DFT results

According to r²SCAN, a (010) slab of CuAsTe₃ in Cmc2₁, no. 36 (film thickness 9.3 Å) has a calculated bandgap of 0.00 eV.

At the DFT-LDA level, Co₂Ni₂GeSi₃ in Fmm2, no. 42 (remark: doubtful: it includes the strain energy of another functional's geometry) shows a heat of formation of -0.38 eV atom⁻¹.

At the PET-OMat-S (machine-learned potential) level, Mn_Fe in Hf₂FeIr in Fm3̄m, no. 225 (site fraction 1/8) shows an energy of substitution of 0.03 eV.

At the optB88-vdW level, C_B in SrIr₂B₂ in Fddd, no. 70 (site fraction 1/12) shows a DOS within ~0.4 eV of EF of 0.209 states/eV per atom.

At the r2SCAN+rVV10 level, a 2D form of MgNi₃F₈ in R3̄m, no. 166 (1 ML) shows a CBM depth below vacuum of 4.70 eV.

According to r²SCAN, a (112̄0) slab of Ti₃VCN₃ in R3m, no. 160 (film thickness 4.4 Å) has a WF of 3.48 eV.

At the GGA-PBEsol level, a (110) slab of SrLa₄Se₅ in I4/mmm, no. 139 (film thickness 9.1 Å) shows a WF of 2.38 eV.

At the r²SCAN level, V₂SnO₆ in Cm, no. 8 shows a heat of formation of -2.28 eV atom⁻¹.

According to optPBE-vdW, a neutral C vacancy (site 6 of 8) in W3Si5C8 in Pm (64-atom cell, from the pure elements) (remark: doubtful: it includes the strain energy of another functional's geometry) has a defect formation energy of 2.58 eV.

At the r2SCAN-L level, neutral Nᵢ in Sr₃Cr₂O₈ in R3̄m, no. 166 (periodic cell with 26 atoms) shows a DOS within ~0.4 eV of EF of 0.506 states/eV per atom, a spin polarization near EF of 53.93 % and a M_tot per cell of 2.534 μB.

At the DFT-LDA level, a (100) slab of Ba₂Au₂Sn in Immm, no. 71 (film thickness 9.5 Å) (remark: doubtful) shows a DOS within ~0.2 eV of EF of 0.467 states/eV per atom.

According to WC, ordered Hf₀.₅Ti₀.₅N in P6₃/mmc, no. 194 has a DOS within ~0.4 eV of EF of 0.144 states/eV per atom.

According to HSE, the (001) surface of Hg3ZrSe2Br6 in P21/c (20.3 Å film) has a γ_surf of 0.18 J/m².

At the GGA-PBEsol level, Pt_Cu in Ag₃CuCo₂Sn₂ in R3̄m, no. 166 (site fraction 1/4) shows a cell length a of 4.410 Å, a cell parameter along the c axis of 21.98 Å, a mean dopant-site bond length (CN = 8) of 2.700 Å and an atomic volume change ΔΩ/Ω0 of 0.946 %.

According to rev-vdW-DF2, Ge_Si in YRe₄Si₂ in P4₂/mnm, no. 136 (site fraction 1/8) (remark: doubtful: it includes the strain energy of another functional's geometry) has an energy of substitution of 0.94 eV.

According to DFT-LDA, O substituting for C in Y3SnC in R-3m (1 in 7) (remark: doubtful: it includes the strain energy of another functional's geometry) has an energy of substitution of -5.10 eV.

At the r²SCAN level, a (101̄0) slab of Sc₃RhCu₂ in P3̄m1, no. 164 (film thickness 3.9 Å) shows a γ_surf of 1.59 J/m².

According to r²SCAN, neutral Cuᵢ in K₂AcBiSe₄ in P2/m, no. 10 (periodic cell with 32 atoms) has a maximum change in position of a host atom of 0.257 Å.

According to GFN1-xTB (tight binding), neutral V_S (next to 2 Mo and 1 Ti) in Ti₂WMoS₈ in Pmm2, no. 25 (periodic cell with 24 atoms) (remark: doubtful: it relaxed to a cell whose proportions differ from the given one's by over 8%) has a DOS within ~0.4 eV of EF of 0.759 states/eV per atom.

At the DFT-LDA level, a (100) slab of Hf₂In₄Ga in P4/mbm, no. 127 (film thickness 15.0 Å) shows a WF of 3.86 eV.

According to r²SCAN, a (001) slab of Lu₅Ir₂ in C2/c, no. 15 (film thickness 3.5 Å) has a γ_surf of 1.29 J/m².

At the HISS level, a (100) slab of Pt₅Cu₂Ga in Pbam, no. 55 (film thickness 5.4 Å) shows a WF of 5.27 eV.

According to r²SCAN, ordered Mg₂Si₀.₇₅Ge₀.₂₅ in Pm3̄m, no. 221 has a hole eff. mass (directional harmonic avg.) of 0.241 m0, a Voigt–Reuss–Hill shear modulus of 51.30 GPa, an E_VRH of 119.1 GPa, a Mg₂Ge–Mg₂Si mixing energy (Fm3̄m endmembers as reference) of -0.048 meV per atom, a polycrystalline Poisson's ratio ν (Hill average) of 0.161 and a polycrystalline longitudinal sound velocity of 7.437 km s⁻¹.

According to MS-PBEl, a (110) slab of Heusler ZrPd₂In (film thickness 9.2 Å) has a DOS within ~0.2 eV of EF of 0.643 states/eV per atom.